DFT results

tetragonal Ag2 In1 O5 Ta1 (space group P4mm) was studied in GGA-PBE, where its density equals 7.280 g/cm³, its mean distance to the nearest neighbour equals 2.112 Å, its lattice constant a equals 4.002 Å, its lattice constant c equals 8.426 Å and its mean distance from the Ta site to its 5 nearest neighbours equals 1.989 Å.
Within GGA-PBEsol, Heusler MnPd₂Sb (+0.8% uniaxial strain along [001]) is found to have a density of 10.03 g/cm³, a mean distance to the nearest neighbour of 2.756 Å, a shortest distance from Mn to its first shell of neighbours of 2.756 Å, a longest distance from Mn to its first shell of neighbours of 2.756 Å and a mean transverse strain of -0.421 %.